α-cristobalite SiO2(101) terminated by 4.9 non-geminal single silanol groups per nm², reaction O-H* + Fe(acac)3 → O-Fe(acac)2* + Hacac (first ligand exchange), 1.63 nm² cell by rev-vdW-DF2//r²SCAN+rVV10 (remark: not checked against measurements) → adsorption energy before reaction (negative if bound) -1.21 eV, reaction energy (from the separated reactants to the separated products) -0.59 eV, reaction energy (from the separated reactants to the separated products, at the best site found) -0.77 eV, reaction energy (from the separated reactants to the adsorbed products, before desorption) -1.11 eV, desorption energy of the gaseous product 0.51 eV
NH2/NH-terminated β-Si3N4(0001) (6.0 NH2 nm⁻², 6.0 NH nm⁻²), reaction N-H* + Cu(dmap)2 → N-Cu(dmap)* + Hdmap (first ligand exchange; dmap = 1-dimethylamino-2-propoxo), 1.50 nm² cell by r²SCAN+rVV10 (remark: not checked against measurements) → adsorption energy before reaction (negative if bound) -0.93 eV, reaction energy (from the separated reactants to the separated products) 0.56 eV, reaction energy (from the separated reactants to the separated products, at the best site found) 0.07 eV, reaction energy (from the separated reactants to the adsorbed products, before desorption) -0.02 eV, desorption energy of the gaseous product 0.57 eV
Ge(110), with one H on each top Ge atom, etch step (*Ge)(*GeH)2GeBr + HF(g) → (*Ge)(*GeH)GeBrF + *GeH2 (HF breaking the Ge-Ge chain bond), 1.36 nm² cell by HSE06-D3(BJ)//r²SCAN+rVV10 with a ωB97M-V cluster correction (remark: not checked against measurements) → adsorption energy before reaction (negative if bound) -0.26 eV, reaction energy (from the separated reactants to the product) 1.06 eV
hydrogen-terminated silicon (110) with one Si-H bond per top-layer atom, etch step (*Si)(*SiH)2Si• + CF4(g) → (*Si)(*SiH)2SiF + CF3(g) (the dangling bond taking F from CF4), 1.25 nm² cell by rev-vdW-DF2//r²SCAN+rVV10 (remark: not checked against measurements) → adsorption energy before reaction (negative if bound) -0.13 eV, reaction energy (from the separated reactants to the separated products) -0.25 eV, reaction energy (from the separated reactants to the adsorbed products, before desorption) -0.41 eV, desorption energy of the gaseous product 0.16 eV